First-principles data

* U2Rh2Ga [P4/mbm]: DFT (PBEsol) (remark: without LO-TO splitting) highest-frequency Γ mode without LO–TO splitting 178 cm^-1